{"compound": "milotaite (PdSbSe)", "system": "neutral C interstitial, 24-atom supercell, referenced to the pure elements", "method": "PET-OMat-S (machine-learned potential)", "formation energy E_f [eV]": 3.84}
{"compound": "Si6Ta5Ti5", "space_group": "Amm2", "system": "neutral Ta vacancy (next to 5 Si, 4 Ta and 6 Ti), 32-atom supercell, referenced to the pure elements", "method": "r²SCAN+SOC", "remark": "doubtful: it includes the strain energy of another functional's geometry", "formation energy E_f [eV]": 3.07}